First-principles data

According to r²SCAN, a S substitutional on O in double perovskite Ba2NiO6Os (substituted fraction x = 1/24) has a DOS near E_F (about ±0.4 eV) of 0.296 states/eV per atom, a spin polarization near the Fermi level of 95.97 %, a M_tot per cell of 16 μB and a maximum local spin moment of 1.738 μB.
At the HSE06 level, ErPtSb [No. 216] shows a DOS near E_F (about ±0.4 eV) of 0.013 states/eV per atom and a maximum local spin moment of 3.018 μB.
At the vdW-DF2 level, C2N3Ti8 [No. 12] shows a DOS near E_F (about ±0.4 eV) of 0.562 states/eV per atom.
According to HSE06, a neutral vacant Cu site in Ag5CuSn2 [No. 42] (32-atom supercell) has a DOS near E_F (about ±0.4 eV) of 0.255 states/eV per atom.
According to LDA, C2PtU2 [No. 139] has a DOS near E_F (about ±0.4 eV) of 1.926 states/eV per atom, a spin polarization near the Fermi level of 46.33 % and a maximum local spin moment of 0.821 μB.
According to r²SCAN, Cd substituting for In (8-fold site) in Y3In4 [R-3] (1 in 16) has a DOS near E_F (about ±0.4 eV) of 0.592 states/eV per atom.
According to HSE03, a Co substitutional on As (5-fold site) in As3GeNi4Y2 [No. 115] (with 16.7% cobalt) has a DOS near E_F (about ±0.4 eV) of 0.360 states/eV per atom, a spin polarization near the Fermi level of -6.00 %, a M_tot per cell of 3.167 μB and a maximum local spin moment of 2.454 μB.
At the optB86b-vdW level, Os2Si2Y [No. 139] shows a DOS near E_F (about ±0.4 eV) of 0.549 states/eV per atom.
At the MS1 level, Ru substituting for Ir in Sr2IrCoSi2 [P-4m2] (1 in 4) shows a DOS near E_F (about ±0.4 eV) of 0.518 states/eV per atom.
At the optB86b-vdW level, PdPtNi2Si4 [Pm] shows a DOS near E_F (about ±0.4 eV) of 0.314 states/eV per atom.
According to HSE03, a neutral vacant Ca site (site 3 of 6) in Ca3SrZn [No. 8] (30-atom supercell) has a DOS near E_F (about ±0.4 eV) of 0.942 states/eV per atom.
At the r²SCAN level, Hf6Nb6SiSn3 [No. 148] shows a DOS near E_F (about ±0.4 eV) of 0.879 states/eV per atom and a mixing energy relative to Hf3Nb3Si2 and Hf3Nb3Sn2 in the R-3 structure of -5.733 meV atom⁻¹.
According to r²SCAN, Cu4La3P4 [No. 71] has a DOS near E_F (about ±0.4 eV) of 0.366 states/eV per atom.
At the optB88-vdW level, a Ta substitutional on Ti in delta′-dititanium nitride [No. 141] (substituted fraction x = 1/20) shows a DOS near E_F (about ±0.4 eV) of 0.504 states/eV per atom.
According to r²SCAN, a neutral vacant Mn site (next to 11 Mn and 1 Si) in Mn8Si [No. 139] (27-atom supercell) (remark: doubtful: the cells may be in different spin or electronic states, so their differences needn't come from the stated change) has a DOS near E_F (about ±0.4 eV) of 0.849 states/eV per atom, a M_tot per cell of 25.45 μB and a maximum local spin moment of 2.727 μB.
At the SCAN+rVV10 level, a neutral vacant Mn site in CrMnNb2 [No. 123] (32-atom supercell) shows a DOS near E_F (about ±0.4 eV) of 0.772 states/eV per atom.
At the r²SCAN level, MnMo5Nb6 [No. 71] shows a DOS near E_F (about ±0.4 eV) of 0.658 states/eV per atom.
According to GGA-PBEsol, a Fe substitutional on Ni in BCNiTb [No. 129] (substituted fraction x = 1/8) has a DOS near E_F (about ±0.4 eV) of 1.579 states/eV per atom, a spin polarization near the Fermi level of -83.89 %, a M_tot per cell of 49.45 μB and a maximum local spin moment of 5.997 μB.
According to HSE06, a neutral vacant Mn site in MnPt6Y [No. 123] (32-atom supercell) has a DOS near E_F (about ±0.4 eV) of 0.559 states/eV per atom, a spin polarization near the Fermi level of 3.14 %, a M_tot per cell of 17.03 μB and a maximum local spin moment of 4.374 μB.
According to LDA, a La substitutional on Ca in CaGe2PtSi [No. 107] (with 20% lanthanum) has a DOS near E_F (about ±0.4 eV) of 0.323 states/eV per atom.
According to r²SCAN, an In substitutional on Sn (9-fold site) in LaRh6Sn4 [No. 187] (substituted fraction x = 1/12) has a DOS near E_F (about ±0.4 eV) of 0.479 states/eV per atom.
At the LAK level, a vanadium substitutional on In in β-W-type InNb3 (with 25% vanadium) shows a DOS near E_F (about ±0.4 eV) of 1.058 states/eV per atom.
At the rVV10 level, S2Se4Sn2Ta [No. 156] shows a DOS near E_F (about ±0.4 eV) of 0.310 states/eV per atom.
According to HSE06, a Zn substitutional on In in Ba5InPt2 [No. 69] (substituted fraction x = 1/4) has a DOS near E_F (about ±0.4 eV) of 0.631 states/eV per atom.
According to optB86b-vdW, V substituting for Zr in ZrTiTe4 [P2/m] (1 in 4) has a DOS near E_F (about ±0.4 eV) of 0.491 states/eV per atom, a spin polarization near the Fermi level of 20.79 %, a M_tot per cell of 2.013 μB and a maximum local spin moment of 1.636 μB.
At the GFN1-xTB (tight binding) level, NbWSe4 [Pmma] shows a DOS near E_F (about ±0.4 eV) of 0.582 states/eV per atom and a frequency of the highest optical mode at Γ in the computed cell of 282.3 cm-1.
At the MVS level, Co5Fe3 [No. 99] shows a DOS near E_F (about ±0.4 eV) of 0.761 states/eV per atom, a spin polarization near the Fermi level of -66.89 % and a maximum local spin moment of 2.988 μB.
At the HSE06 level, a W substitutional on vanadium in trivanadium tetrasulfide (V3S4) [No. 176] (substituted fraction x = 1/12) shows a DOS near E_F (about ±0.4 eV) of 0.189 states/eV per atom.
According to GGA-PBEsol, a neutral Ga vacancy (5-fold site) in BaAu2Ga2 [P4/nmm] (40-atom cell) has a DOS near E_F (about ±0.4 eV) of 0.514 states/eV per atom.
At the r²SCAN level, Co7Fe8Ni [No. 139] shows a DOS near E_F (about ±0.4 eV) of 0.581 states/eV per atom, a spin polarization near the Fermi level of -54.46 % and a maximum local spin moment of 3.108 μB.
At the r2SCAN+SOC level, ordered W1.5Mo1.5Al [No. 25] shows a DOS near E_F (about ±0.4 eV) of 0.405 states/eV per atom.
At the r2SCAN+D3(BJ)-ATM level, a neutral H interstitial defect in AlCaCu2 [No. 166] (32-atom supercell) shows a DOS near E_F (about ±0.4 eV) of 0.395 states/eV per atom.